MoReSe4 (space group Pmmn)
functional: DFT (LDA)
calculated energy band gap: 0.00 eV

V7Ru5 (space group Cmmm), (010) surface, 12.6 Å film
functional: DFT-HSE06
calculated energy band gap: 0.00 eV

CaScAu4 (space group P4/mmm)
functional: DFT-HSE06
calculated energy band gap: 0.00 eV

Nb2Mn2Ni2AlGa (space group P-4m2)
functional: DFT-HSE06
calculated energy band gap: 0.00 eV

NaAgF2 (space group R-3m), (100) surface, 13.6 Å film
functional: DFT-HSE06
calculated energy band gap: 3.53 eV

MgSn5 (space group P-62m)
functional: DFT-HSE06
calculated energy band gap: 0.00 eV

Pb3Sn2Se5, (010)-oriented film, approximately 9 Å thick, {100} in cubic notation, with magnesium replacing the outermost tin
functional: DFT-PBEsol
calculated energy band gap: 0.45 eV

InAu2Sb (space group P-6m2), (11-20) surface, 8.6 Å film
functional: sX-LDA
calculated energy band gap: 0.00 eV

Ta4CN (space group C2/m), (0 1 0) face, 6.2 Å thin film
functional: DFT-PBEsol
calculated energy band gap: 0.00 eV

Ge3Te4 (space group C2/m)
functional: DFT-r2SCAN
calculated energy band gap: 0.00 eV

K5RbBr6 (space group Cm)
functional: r2SCAN+D4
calculated energy band gap: 4.91 eV

HfTi2Ge2 (space group P4/mbm), (1 0 1) face, 12.2 Å thin film
functional: DFT-HSE06
calculated energy band gap: 0.00 eV

YPtAg (space group Cmcm), (010) surface, 9.5 Å film
functional: DFT-HSE06
calculated energy band gap: 0.00 eV

Hf2Ta3VC6 (space group C2/m), (1 0 0) face, 4.7 Å thin film
functional: DFT-HSE06
calculated energy band gap: 0.00 eV

Nb3S4 (space group P-3m1), two-dimensional crystal, 1 monolayer
functional: DFT (LDA)
calculated energy band gap: 0.00 eV
lab value: bulk Nb3S4 (P63/m): band gap 0 eV (a metal, no gap)

ZrNi6Pt2 (space group Immm)
functional: DFT-r2SCAN
calculated energy band gap: 0.00 eV

La3Ag2Zn (space group P4/mmm)
functional: vdW-DF2
calculated energy band gap: 0.00 eV

GaAl3P3As, (11-20) film, about 10 Å thick (on the ordered crystal's own axes), with Sb for the outermost As
functional: HISS+SOC
calculated energy band gap: 2.41 eV

Ni2AuZn, (100)-oriented film, approximately 8 Å thick, indexed in the unit cell of the ordered structure
functional: DFT-r2SCAN
calculated energy band gap: 0.00 eV

Ta5Rh4Pt (space group P4/mmm), (110) surface, 8.0 Å film
functional: DFT-HSE06
calculated energy band gap: 0.00 eV

Zr3MoZn2 (space group Cmmm)
functional: DFT-HSE06
calculated energy band gap: 0.00 eV

HfCuGa (space group P-62m)
functional: OFR2
calculated energy band gap: 0.00 eV

Mg4Ag5Zn, (110)-oriented film, t ≈ 9 Å, outermost Mg atoms replaced with In
functional: optB88-vdW
calculated energy band gap: 0.00 eV

Au6InSb (space group Pmm2)
functional: HSE03
calculated energy band gap: 0.00 eV